{"compound": "CsAgHfF₆", "space_group": "P312, trigonal", "method": "PET-MAD-S 1.6 (machine-learned potential)", "lowest optical phonon frequency at Γ (imaginary shown as negative) [cm^-1]": 31.21}
{"compound": "NaAgF₂", "space_group": "P6₃/mmc, hexagonal", "method": "vdW-DF", "G_VRH [GPa]": 17.76, "polycrystalline Young's modulus (Hill) [GPa]": 47.29, "elastic stiffness constant C11 [GPa]": 64.62, "elastic stiffness constant C12 [GPa]": 31.41, "elastic stiffness constant C13 [GPa]": 36.87}
{"compound": "Hg3Te2I2", "space_group": "I213", "method": "PBEsol", "relative permittivity ε_r (electronic contribution, averaged over directions)": 8.145, "direction-averaged n(0)": 2.854, "signed birefringence (n_ε − n_ω)": 0.000}
{"compound": "ZnTiIrGa", "space_group": "F4̄3m, cubic", "method": "PBEsol", "atomic volume [Å³ per atom]": 14.1}